TiCpCl3 adsorbed on Si-terminated C54-TiSi2(111) precovered with 8.8 Si per nm², 1.36 nm² cell
functional: rev-vdW-DF2
maximum Ti-C bond length within the adsorbate: 2.37 Å
intra-adsorbate C–C bond length: 1.42 Å
maximum Ti-Cl bond length within the adsorbate: 2.24 Å